Simulation summary

Calculations on the reaction Hf* + F* + Zn(C2H5)2(g) → Hf(C2H5)* + ZnF(C2H5)(g) at a top Hf atom (originally bonded to 6 F) on non-crystalline HfOF₂ (1.39 nm^2 surface supercell) with HSE06-D3(BJ)//r²SCAN+rVV10 (remark: not checked against measurements; a state may be metastable; one site of one small amorphous model) yield a reaction energy of the ligand's uptake of 1.05 eV.
Calculations on the reaction Mo((CH3)3CN)2(N(CH3)2)2* → Mo((CH3)3CN)2(N(CH3)2)* + N(CH3)2* on Si-terminated tetragonal MoSi2(112) precovered with 4.8 CH3 per nm² (cell cross-section 1.65 nm^2) with optB88-vdW//rev-vdW-DF2 (remark: the same calculation in rev-vdW-DF2 missed its lab check on clean surfaces' barriers; the surface itself rearranges; the layer rearranges into a higher form than its reference, and a lower one may exist; the clean surface was searched harder than the layer; it binds differently on the clean surface) yield an energy of the transition state less that on the clean surface, both relative to the gas of 3.90 eV.
With binary-encounter-Bethe (BEB) theory on G0W0 levels//ωB97X-D3(BJ), we obtain for gaseous InH(NEt2) (name: (diethylamido)hydridoindium) (remark: not checked against measurements) a total electron-impact ionization cross section at 8 eV of 0.0872 Å², a total electron-impact ionization cross section at 10 eV of 0.807 Å², a total electron-impact ionization cross section at 12 eV of 1.65 Å², a total electron-impact ionization cross section at 15 eV of 3.79 Å², a total electron-impact ionization cross section at 20 eV of 8.04 Å² and a total electron-impact ionization cross section at 30 eV of 14.0 Å².
With r²SCAN with half a core hole, we obtain for an O atom (neighbours Zn at 1.92 Å (which has 4 O), Zn at 1.98 Å (4 O), In at 2.18 Å (6 O), In at 2.20 Å (6 O)) in a-In-Zn-O (cation ratio In:Zn = 1:5) (defect-free, melt-quenched sample 1, broadened by 1 eV, energy scale aligned to the experimental peak of ZnO) (remark: not checked against measurements; a learned potential made the glass) a peak cross-section of the O K-edge absorption (1st of 2 peaks) of 0.87 Mb and a peak cross-section of the O K-edge absorption (2nd of 2 peaks) of 1.07 Mb.
With HSE06 (relaxed in HSE06), we obtain for F_O in amorphous In-Ga-Zn-O (In:Ga:Zn = 1:4:1) (on a threefold-coordinated O site with Ga (1.87, 2.10 Å) and In (2.18 Å) neighbors in the pristine host) (remark: a learned potential made the glass; not checked against measurements; one site in one model) a Fermi level, counted upwards from the conduction band minimum, at which the ion takes two electrons and parts into a neutral O vacancy and a distant ion (charge +1) of 0.93 eV.
Calculations on a C atom (bonded to H and 2 C; one of 5 alike) of intact adsorbed benzaldehyde on hydroxylated monoclinic ZrO2(-111), with 4.5 bridging OH per nm² (coverage 0.75 per nm²) with PBEsol ΔSCF on r²SCAN+rVV10 geometries (remark: not checked against measurements; a bond of the surface opens) yield a core-level C 1s binding-energy shift (relative to C bonded to H and 2 C in gaseous benzaldehyde, a mean over 5 such atoms) of -1.26 eV.
Calculations on an In atom (with a share of the trapped electrons; neighbours O at 2.18, 2.21 and 2.24 Å; nearest metal Ga at 2.66 Å; 1.88 Å from the defect) at an O vacancy holding one H (charge -1; as H on metal; the missing O was bonded to 1 In, 1 Ga and 1 Zn; nearest metals Ga at 1.6 Å, In at 1.9 Å, Zn at 1.9 Å, Ga at 3.2 Å and In at 3.5 Å) in InGaZnO₄ (amorphous, quench rate = 3 K/ps) with HSE06 ΔSCF on r²SCAN geometries (remark: not checked against measurements; a learned potential made the glass; metals trap two of the electrons, and in HSE06 such forms are almost never as stable as charge +1; includes a lasting rearrangement of the glass; without the cell's charged background, about 0.2 eV higher per unit of positive charge) yield a core-level In 3d binding-energy shift (relative to its element's mean in the defect-free film) of -0.26 eV.
Calculations on an O atom (of a hydroxyl; neighbours Ga at 1.85 Å (which has 4 O), Ga at 1.88 Å (4 O); H at 1.028 Å; 1.03 Å from the defect) at interstitial H (charge +1; as a hydroxyl; nearest metals Ga at 2.4 Å, Ga at 2.5 Å, Ga at 2.5 Å, Zn at 2.6 Å and Zn at 2.7 Å) in a-Ga-Zn-O (cation ratio Ga:Zn = 1:1) (broadened by 1 eV, energy scale aligned to the experimental peak of ZnO) with r²SCAN with half a core hole (remark: not checked against measurements; a learned potential made the glass) yield a peak cross-section of the O K-edge absorption (1st of 2 peaks) of 0.90 Mb and a peak cross-section of the O K-edge absorption (2nd of 2 peaks) of 1.85 Mb.
With r²SCAN, we obtain for an O atom (bonded to 1 In and 2 Ga at 1.86 to 2.24 Å) in amorphous In-Ga-Zn oxide (In:Ga:Zn = 2:3:1) (defect-free, quenched sample 3) (remark: such values missed their lab check; a learned potential made the glass) a quadrupole coupling C_Q of ¹⁷O of 4.96 MHz and a field-gradient asymmetry η of 0.63.
Calculations on the reaction O-H* + InMe3 → O-InMe2* + CH4 (first ligand exchange) on α-quartz SiO₂(0001) carrying 9.7 geminal silanols per nm² of surface (periodic surface cell, 1.44 nm²) with rev-vdW-DF2//r²SCAN+rVV10 (remark: r2SCAN+rVV10 missed its lab check on barriers) yield an activation barrier (from the adsorbed state) of 0.46 eV, a transition-state energy (relative to the separated reactants) of -0.10 eV, a reverse barrier (from the adsorbed products) of 1.91 eV and an overall barrier (largest rise from any state to a later one, desorption included) of 0.46 eV.
Calculations on the aqueous cleavage of the Si-N bond of Si(OH)3-NH2 (a cluster model of silicon nitride) by F⁻ with NH4⁺ (3 further explicit waters, etchant at 1 mol/L, its parts already together, an alternative to the lowest path found, associative path) with ωB97M-V/C-PCM//B3LYP-D4 (remark: this method missed its lab check; ωB97M-V's Si-N barriers are far below those from measured etch rates) yield a Gibbs energy barrier at 25 °C (largest rise from the reactants or any minimum reached first) of 40.8 kJ/mol.
With r²SCAN + T-matrix and Boltzmann transport, we obtain for interstitial Zn in BN [F-43m] (neutral, 1e20 defects/cm³) (remark: this method missed its lab check) a lattice thermal conductivity at 300 K (with only the defect's force-constant change, as if it had no mass) of 250 W/(m K).
With HSE06, we obtain for Ga on Si's site next to interstitial Mn in diamond cubic Si [Fd-3m] (charge +1, spin 5/2, about C3v symmetry, nucleus: Si with 3 Si at 2.35 to 2.40 Å, 1 Ga at 2.49 Å and 1 Mn at 2.71 Å, 2.71 Å from the atom with the most spin, mean of 3 alike) (remark: the isotropic part lacks core polarization) a principal ²⁹Si hyperfine value (smallest in size) of -3.59 MHz, a principal ²⁹Si hyperfine value (middle in size) of -4.14 MHz and a principal ²⁹Si hyperfine value (largest in size) of -8.62 MHz.
With RPBE//r²SCAN+rVV10, we obtain for the reaction N(g) → N(surface) on Ru(10-10) surface carrying 6.5 adsorbed nitrogen atoms per nm², with no termination before adsorption (0.92 nm^2 surface supercell) (remark: r2SCAN+rVV10 missed its lab check; r2SCAN+rVV10's magnetism here may be an artefact) a mean reaction energy (from zero up to this coverage) of -5.29 eV.
Calculations on an ordered monolayer of the carboxylic acid C12H25NO2 (R-COOH → RCOO* + H*, R = 11-aminoundecyl, H* on a surface anion) on pristine AlN(10-10) (molecular coverage 3.24 nm⁻², 1 per periodic cell) with rev-vdW-DF2 yield a number of gauche bonds in the tails of 0 per cell, a mean number of bonds to the surface of 2 per molecule and a mean bond length from the molecule's O to the surface's Al of 1.89 Å.
Calculations on the NiAl(110)/w-ZnO(0001)/NiAl(110) heterostructure under short-circuit boundary conditions (ferroelectric: 8 cation layers, single domain, electrodes: CsCl-type NiAl strained to the ferroelectric, interfaces: abrupt) with r²SCAN+rVV10 (remark: not checked against measurements; carriers spilled into the film in r2SCAN+rVV10, so barriers and fields reflect a pinned band edge, not the interface) yield an out-of-plane polarization in the film's middle as a share of the bulk's of 103 %.